Computed values

PET-OMAD-S+D3(BJ) (machine-learned potential) run on Ga2Te5 in I4/m finished: formation energy = -0.19 eV/atom
r2SCAN meta-GGA run on MoCr7 in I4/mmm, +1% biaxial strain in the (001) plane finished: volume = 12.1 Å³/atom
HISS run on Mg2Mo3O8 in P63mc (remark: doubtful: the cells may differ in a second way, such as a distortion that only some of them made, so their differences needn't come from the stated change) finished: calculated band gap = 2.49 eV
r2SCAN meta-GGA run on LaY2In in Pmm2 finished: Poisson's ratio (Hill average) = 0.283, longitudinal speed of sound in a polycrystal = 3.531 km/s, transverse speed of sound in a polycrystal = 1.942 km/s, elastic Debye temperature = 205.1 K